{"compound": "GaCrMoTe₄", "space_group": "P3m1", "method": "r²SCAN+rVV10", "ρ [g/cm³]": 6.62, "decomposition energy (negative if stable) [meV/atom]": 73, "atomisation energy per atom [eV/atom]": 3.57, "N(E_F) [per eV per atom]": 0.26}
{"compound": "Sc₆Ni₈Ru₈Si₇", "space_group": "Fm-3m", "method": "r2SCAN", "ρ [g/cm³]": 7.30, "decomposition energy (negative if stable) [meV/atom]": 8, "atomisation energy per atom [eV/atom]": 5.70, "N(E_F) [per eV per atom]": 0.51}
{"compound": "YFeSc₂O₆", "space_group": "P6₃/mmc", "method": "r²SCAN+U", "ρ [g/cm³]": 3.58, "decomposition energy (negative if stable) [meV/atom]": 313}
{"compound": "Cu₂Ni₄Se₅", "space_group": "P6₃/mmc", "method": "r²SCAN+rVV10", "ρ [g/cm³]": 7.17, "atomisation energy per atom [eV/atom]": 4.01}
{"compound": "Co₂B₆O₉F₃(NO₃)", "space_group": "R-3", "method": "r²SCAN+U+rVV10", "ρ [g/cm³]": 3.36, "decomposition energy (negative if stable) [meV/atom]": 13}
{"compound": "CuHfTaTe₅", "space_group": "C2/m", "system": "spin-unpolarized", "method": "r²SCAN+rVV10", "ρ [g/cm³]": 7.73, "atomisation energy per atom [eV/atom]": 4.50, "N(E_F) [per eV per atom]": 0.145}
{"compound": "Sc2Fe3Ru", "space_group": "P63/mmc", "method": "PBEsol", "ρ [g/cm³]": 7.15, "decomposition energy (negative if stable) [meV/atom]": -10, "N(E_F) [per eV per atom]": 0.86}
{"compound": "Sr₂ZnSiS₅", "space_group": "P2₁", "method": "r2SCAN", "ρ [g/cm³]": 3.27, "decomposition energy (negative if stable) [meV/atom]": 49, "atomisation energy per atom [eV/atom]": 4.31}
{"compound": "CaSeO4", "space_group": "P-43m", "method": "r2SCAN", "ρ [g/cm³]": 3.42, "decomposition energy (negative if stable) [meV/atom]": 162, "atomisation energy per atom [eV/atom]": 4.32, "experimental value": "CaSeO4 (tetragonal, I41/a): density 3.93 g/cm³"}
{"compound": "CdI2-type silicon disulfide", "space_group": "P-3m1", "method": "r²SCAN+rVV10", "ρ [g/cm³]": 2.79, "decomposition energy (negative if stable) [meV/atom]": 100, "atomisation energy per atom [eV/atom]": 4.30, "experimental value": "SiS2 (Ibam): cohesive energy 4.21 eV per atom (heats of formation); SiS2 (orthorhombic, Ibam): density 2.04 g/cm³"}
{"compound": "ZnBe₃O₄", "space_group": "I-42m", "method": "r2SCAN", "ρ [g/cm³]": 4.10, "decomposition energy (negative if stable) [meV/atom]": 83, "atomisation energy per atom [eV/atom]": 5.59}
{"compound": "Mn2Au2O5", "space_group": "P-1", "method": "r²SCAN+U", "ρ [g/cm³]": 8.72, "decomposition energy (negative if stable) [meV/atom]": 26}